We ran DFT-PBEsol on (0001) cleavage with Sc replacing Co atoms at the fracture plane in Co (P63/mmc) (4.78 Sc per nm² or 1 per 4 primitive cells of the plane, neutral cell, cut between atomic planes 1.98 Å apart) (remark: not checked against measurements) and found that its change in unrelaxed cleavage energy per Sc atom with respect to the pristine crystal is -0.51 eV, its σ_max of the rigid traction–separation curve is 32.1 GPa and its relative change in peak traction with respect to the pure crystal is -11.6 %.

We ran DFT-r2SCAN on (111) cleavage with Sc replacing Al atoms at the fracture plane in Al (Fm-3m) (3.63 Sc per nm² or 1 per 4 primitive cells of the plane, neutral cell, cut between atomic planes 2.30 Å apart) (remark: not checked against measurements) and found that its change in unrelaxed cleavage energy per Sc atom with respect to the pristine crystal is 0.07 eV, its σ_max of the rigid traction–separation curve is 13.5 GPa and its relative change in peak traction with respect to the pure crystal is -0.8 %.